Computed values

1. zinc-blende BN, C–H complex (C_B–H_i), charge -1, spin 1/2, about Cs symmetry, nucleus: B with 4 N at 1.49 to 1.59 Å, 2.38 Å from the atom with the most spin: r2SCAN on HSE06 geometries (remark: this charge is never the stable one; in a test radical the isotropic part was over 25% off the all-electron value) a_iso(¹¹B) 4.24 MHz, ¹¹B anisotropic hyperfine constant b (A∥ = a + 2b) 1.82 MHz